{"formula": "silicon dangling bond with two Si neighbors and one O neighbor, near the interface of a HfO₂/SiO₂ bilayer on Si(001)", "case": "0.5 Å into the Si from interface 4, the lower (001) face of Si against SiO2, total charge 0, reaction: Si-H + H2O → Si-OH + H2", "xc": "RPBE", "remark": "one path at one site in one model; more than one step, with one saddle converged; not checked against measurements", "ΔE_TS relative to a lone neutral passivated DB and H₂O gas [eV]": 1.59}
{"formula": "on-surface decomposition Al(CH₃CH(CH₂)CH₃)* → Al* + CH₃CH(CH₂)CH₃* over Al/Ni-terminated NiAl(110)", "xc": "r²SCAN+rVV10//rev-vdW-DF2", "remark": "this method puts whole depositions too far uphill", "surface reaction energy ΔE, each adsorbate in its own cell [eV]": 1.39}
{"formula": "non-crystalline Ta₂O₅ with 4.7 surface OH groups per square nanometer", "case": "reaction BuPO3H2 → PC4H10O3* + H* (BuPO3H2 = butylphosphonic acid), slab cell with a surface area of 1.27 nm²", "xc": "r²SCAN+rVV10", "remark": "not checked against measurements; one patch of a glass that a learned potential made; the slab has a lower form", "reaction energy from the separated reactants to the adsorbed products, with the surface annealed [eV]": -2.57}
{"formula": "alpha-GaN", "case": "interstitial Be diffusion, path: the lowest for long-range travel within one plane, charge +2", "xc": "DFT-HSE06", "remark": "a rival form or path lies close; not checked against measurements", "lowest principal component of the activation elastic dipole tensor, transition state minus the orientation average of the ground state (positive if the crystal expands) [eV]": -1.5, "intermediate principal value of the saddle-point elastic dipole tensor relative to the orientation-averaged ground state (positive = expansive) [eV]": -1.5, "ΔP_max, largest principal elastic dipole of the transition state after subtracting the orientation-averaged ground-state dipole (positive for dilatation of the crystal) [eV]": 0.6}
{"formula": "α-cristobalite SiO2(101) with 4.9 single silanols per nm²", "case": "reaction O-H* + SiH2(NHtBu)2 → O-SiH(NHtBu)2* + H2 (first ligand exchange), 1.63 nm² cell", "xc": "r²SCAN+rVV10", "remark": "this method missed its lab check on barriers", "forward barrier from the adsorbed state [eV]": 1.51, "ΔE_TS (vs. separated reactants) [eV]": 0.28, "reverse activation barrier E_a,r with respect to the adsorbed products [eV]": 2.42, "effective activation barrier E_eff (maximum height of any state above any preceding state, desorption included) [eV]": 1.51}
{"formula": "the reaction Al(CH3CH(CH2)CH3)3* + CuI* → Al(CH3CH(CH2)CH3)3I* + Cu* on Al-terminated θ-CuAl2(001)", "xc": "RPBE//rev-vdW-DF2", "remark": "this method puts whole depositions too far uphill; the surface itself rearranges", "surface reaction energy ΔE, each adsorbate in its own cell [eV]": 0.31}
{"formula": "TiN(111), with a full layer of O in the places of the next N", "case": "surface Ti atom (bonded to 3 O and 3 N; 0.9 Å below the surface's top heavy atom; one of 12 alike)", "xc": "PBEsol ΔSCF on r²SCAN+rVV10 geometries", "remark": "its lab check passed, but had no case like this; an idealized termination", "Ti 2p3/2 core-level shift with respect to the substrate line [eV]": 0.57}
{"formula": "gas-phase reaction SiF3(OiPr) → SiF2(OiPr) + F", "xc": "a collision-limit estimate on r²SCAN-D4//PBE0-D3(BJ)", "remark": "not checked against measurements", "log₁₀ of the upper-bound high-pressure-limit rate coefficient in s⁻¹ at 200 °C": -55.7, "log₁₀ of the upper-bound high-pressure-limit rate coefficient in s⁻¹ at 300 °C": -42.9, "log₁₀ of the upper-bound high-pressure-limit rate coefficient in s⁻¹ at 400 °C": -33.9}
{"formula": "zinc-blende Si₀.₅Ge₀.₅", "case": "interstitial Mn diffusion, an ordered alloy, path: the lowest for long-range travel, charge +1", "xc": "DFT-r2SCAN", "remark": "not checked against measurements", "lowest principal component of the activation elastic dipole tensor, transition state minus the orientation average of the ground state (positive if the crystal expands) [eV]": 1.3, "intermediate principal value of the saddle-point elastic dipole tensor relative to the orientation-averaged ground state (positive = expansive) [eV]": 2.0, "ΔP_max, largest principal elastic dipole of the transition state after subtracting the orientation-averaged ground-state dipole (positive for dilatation of the crystal) [eV]": 6.0}
{"formula": "an α-In2Se3-type monolayer of In2S3", "case": "at -1% biaxial strain, uniform polarization reversal at fixed lattice", "xc": "DFT-r2SCAN", "remark": "not checked against measurements", "switching barrier [meV per 5-atom cell]": 30.87}
{"formula": "one rhenium atom on an unsupported 1H-MoS₂ monolayer with two neighbouring columns of sulfur removed", "xc": "rev-vdW-DF2 on r²SCAN+rVV10 geometries", "remark": "not checked against measurements; leaving the opening costs more", "energy barrier for passing through the monolayer from its lowest-energy site [eV]": 1.86}
{"formula": "amorphous 4:1:1 indium-gallium-zinc oxide", "case": "H atom (neighbours Zn at 1.74 Å (which has 3 O), In at 2.32 Å (5 O), In at 2.37 Å (5 O); nearest O at 2.50 and 2.64 Å) at interstitial H (charge -1; as H on metal; nearest metals Zn at 1.7 Å, In at 2.3 Å, In at 2.4 Å, In at 2.5 Å and In at 3.0 Å)", "xc": "DFT-r2SCAN", "remark": "such values missed their lab check, which had only other elements; a learned potential made the glass; usually not the lowest form at this charge; includes a lasting rearrangement of the glass", "²H quadrupole coupling constant C_Q [MHz]": 0.031, "asymmetry η_Q of the quadrupole coupling tensor": 0.14}
{"formula": "amorphous Ga-Zn oxide (Ga:Zn = 1:5)", "case": "Zn atom (bonded to 4 O; 3.56 Å from the defect) at an O vacancy holding two H (charge +2; as one H on metal and a hydroxyl; the missing O was bonded to 2 Ga and 1 Zn; nearest metals Ga at 1.4 Å, Zn at 1.9 Å, Ga at 2.3 Å, Zn at 3.6 Å and Zn at 3.6 Å)", "xc": "DFT-r2SCAN", "remark": "not checked against measurements; a learned potential made the glass; includes a lasting rearrangement of the glass; without the cell's charged background, about 0.2 eV higher per unit of positive charge; with the core hole its sign may differ", "initial-state Zn 1s binding energy relative to the average for zinc in the defect-free film [eV]": -0.24, "Zn 1s BE shift (initial state only, same atom, defective minus pristine) [eV]": 0.02}
{"formula": "Cu₃Au", "sg": "Pm-3m", "case": "shear displacement of 1/2[1-10] across the (111) slip plane, slip between atomic layers 2.12 Å apart, 2% in-plane biaxial tension", "xc": "RPBE on r²SCAN geometries", "remark": "not checked against measurements", "unstable stacking fault energy γ_usf with in-plane relaxation also allowed [mJ/m²]": 252}
{"formula": "gas-phase dissociative electron attachment e⁻ + RhMe3 → RhMe2 + CH3⁻", "xc": "CCSD(T)//ωB97X-D3(BJ)", "remark": "not checked against measurements", "thermodynamic threshold energy at 0 K [eV]": 2.50}
{"formula": "reaction Rh(acac)(CO)2* → Rh(CH3C(O)CHC(CH2)O)(CO)2* + H* on Rh(111)", "case": "acac: acetylacetonate", "xc": "optB88-vdW//rev-vdW-DF2", "remark": "the same calculation in rev-vdW-DF2 missed its lab check", "energy barrier for the surface reaction from the adsorbed initial state [eV]": 0.43, "energy of the activated complex relative to the reactant in the gas phase [eV]": -2.84}
{"formula": "Cl⁺ fragment ion production via e⁻ + SiHClBr → SiHBr + Cl⁺ + 2e⁻ in the gas phase", "xc": "PBE0-D3(BJ)//ωB97X-D3(BJ)", "remark": "not checked against measurements", "thermodynamic threshold energy at 0 K [eV]": 16.47}
{"formula": "F incorporated at one Si lattice site lying 4.2 Å under the mixed Ru/Si termination of CsCl-type RuSi(110)", "xc": "BEEF-vdW on rescaled rev-vdW-DF2 geometries", "remark": "the same calculation in rev-vdW-DF2 missed its lab check on pure metals", "formation energy of substitutional F on the Si site relative to HF(g) − 1/2 H₂(g) and Si(s) [eV]": 3.68}
{"formula": "amorphous In-Ga-Zn oxide (In:Ga:Zn = 2:2:1)", "case": "In atom (with a share of the trapped electrons; neighbours O at 2.22, 2.23 and 2.26 Å; nearest metal Ga at 2.85 Å; 4.18 Å from the defect) at interstitial H (charge -1; as a hydroxyl; nearest metals Ga at 2.5 Å, In at 2.7 Å, Ga at 3.2 Å, In at 3.2 Å and Ga at 3.5 Å)", "xc": "DFT-r2SCAN", "remark": "a learned potential made the glass; it may ionize in a larger cell; metals trap two of the electrons, and in HSE06 such forms are almost never as stable as charge +1; includes a lasting rearrangement of the glass", "change in atomic-sphere s occupancy Δn_s (same atom, with the defect minus without)": 0.31}
{"formula": "amorphous 4:2:3 indium-gallium-zinc oxide", "case": "Zn atom (bonded to 4 O; 2.30 Å from the defect) at interstitial H (charge -1; as H on metal; nearest metals In at 1.8 Å, Zn at 2.3 Å, In at 2.8 Å, Zn at 3.0 Å and Zn at 3.1 Å)", "xc": "HSE06 on r²SCAN geometries", "remark": "such values missed their lab check; a learned potential made the glass; usually not the lowest form at this charge", "⁶⁷Zn quadrupole coupling constant (C_Q) [MHz]": -33.8}
{"formula": "monoclinic Ga₂O₃", "case": "N interstitial defect (Nᵢ), charge -1, on the O site with 3 Ga at 1.84 to 1.94 Å, atom: Ga with 5 O at 1.95 to 2.10 Å and 1 N at 1.99 Å, 2.0 Å from the defect", "xc": "r²SCAN ΔSCF", "remark": "such values missed their lab check, which had only other elements", "Ga 2p core-level shift relative to the same site in the perfect crystal [eV]": -0.49, "Ga 2p core-level binding energy shift relative to the average over Ga sites in the perfect crystal [eV]": -0.54, "initial-state component of the gallium 2p XPS chemical shift, referenced to the same crystallographic site in the defect-free host [eV]": -0.35, "final-state relaxation contribution to the Ga 2p BE shift from the perfect-lattice value at the same site [eV]": -0.14}
{"formula": "SiH₃OCH(CH₂N(CH₃)₂)(CH₃)_ad → SiH₂OCH(CH₂N(CH₃)₂)(CH₃)_ad + H_ad on NiSi₂(111) (Si termination)", "xc": "r²SCAN+rVV10//rev-vdW-DF2", "remark": "the same calculation in rev-vdW-DF2 missed its lab check; it probably has a faster way to split", "energy barrier for the surface reaction from the adsorbed initial state [eV]": 0.74, "energy of the activated complex relative to the reactant in the gas phase [eV]": -0.25}
{"formula": "w-AlN", "case": "La-for-Al substitution (LaAl)", "xc": "DFT-HSE06", "upper limit of the stable charge-state range [e]": 1, "lowest value of q among the stable charge states [e]": 0.00}
{"formula": "gaseous [GaBr]2", "xc": "PBE0-D3(BJ)", "d(Ga-Br), centre to ligand [Å]": 2.663, "IAO atomic charge at the Ga centre [e]": 0.28, "atoms-in-molecules (AIM) charge of the central Ga atom [e]": 0.65, "M–M distance, where M is the central atom [Å]": 3.783}